{"compound": "4H-silicon carbide", "system": "vacancy–F defect pair (v_Si–F_C), 4H polytype, charge 0, C1 but nearly Cs symmetry, atom: the defect's F, with 3 Si as neighbours", "method": "DFT-r2SCAN", "largest eigenvalue of the on-site force-constant matrix (all other atoms held fixed) [eV/Å²]": 6.24, "on-site force constant along the intermediate principal axis (all other atoms fixed) [eV/Å²]": 3.80, "minimum principal value of the onsite force-constant tensor Φii (all other atoms clamped) [eV/Å²]": 3.65}
{"compound": "hafnium oxide", "space_group": "Pca21", "system": "O–Si defect pair (O_i–Si_Hf), charge -2, at a 3-fold site of O, C1 symmetry, atom: the defect's Si, with 4 O as neighbours", "method": "DFT-r2SCAN", "largest eigenvalue of the on-site force-constant matrix (all other atoms held fixed) [eV/Å²]": 35.3, "on-site force constant along the intermediate principal axis (all other atoms fixed) [eV/Å²]": 34.9, "minimum principal value of the onsite force-constant tensor Φii (all other atoms clamped) [eV/Å²]": 30.3}
{"compound": "c-silicon", "system": "Sb–S defect pair (Sb_Si–S_Si), charge +1, C3v symmetry, atom: the defect's S, with 3 Si as neighbours", "method": "DFT-r2SCAN", "largest eigenvalue of the on-site force-constant matrix (all other atoms held fixed) [eV/Å²]": 11.0, "on-site force constant along the intermediate principal axis (all other atoms fixed) [eV/Å²]": 10.8, "minimum principal value of the onsite force-constant tensor Φii (all other atoms clamped) [eV/Å²]": 3.25}
{"compound": "zinc-blende gallium arsenide", "space_group": "F-43m", "system": "Be–As defect pair (Be_Ga–As_Ga), charge +1, Cs symmetry, atom: the defect's Be, with 4 As as neighbours", "method": "DFT-r2SCAN", "largest eigenvalue of the on-site force-constant matrix (all other atoms held fixed) [eV/Å²]": 7.66, "on-site force constant along the intermediate principal axis (all other atoms fixed) [eV/Å²]": 7.11, "minimum principal value of the onsite force-constant tensor Φii (all other atoms clamped) [eV/Å²]": 5.48}
{"compound": "wurtzite gallium nitride", "system": "Be–B defect pair (Be_Ga–B_Ga), charge 0, Cs symmetry, atom: the defect's B, with 4 N as neighbours", "method": "DFT-r2SCAN", "largest eigenvalue of the on-site force-constant matrix (all other atoms held fixed) [eV/Å²]": 19.1, "on-site force constant along the intermediate principal axis (all other atoms fixed) [eV/Å²]": 16.2, "minimum principal value of the onsite force-constant tensor Φii (all other atoms clamped) [eV/Å²]": 13.2}